Computed values

Ba2CdNpO6 (#14) | r²SCAN+U | formation energy -2.88 eV/atom
InB3O6 (#5) | DFT (r2SCAN) | formation energy -2.37 eV/atom
RuPdPt6 (#123) | DFT (r2SCAN) | formation energy -0.02 eV/atom
PaTiO4 (#13) | DFT (r2SCAN) | formation energy -3.60 eV/atom
Cs4SnBr6 (R-3c) | r²SCAN+rVV10 | formation energy -1.74 eV/atom
V2TeSe3 (#6) | r²SCAN+rVV10 | formation energy -0.77 eV/atom
BaPtZn2Ga (Imm2) | DFT (r2SCAN) | formation energy -0.54 eV/atom
HfCuAl2 (#63) | DFT (r2SCAN) | formation energy -0.38 eV/atom
Ce6SbS12 (R-3) | r²SCAN+rVV10 | formation energy -1.95 eV/atom
CaCuMg6O8 (#123) | r²SCAN+U | formation energy -2.70 eV/atom
Sr5Bi2Sb2 (#64) | r²SCAN+rVV10 | formation energy -1.17 eV/atom
TaRu5Ga4 (P4/mmm) | DFT (r2SCAN) | formation energy -0.42 eV/atom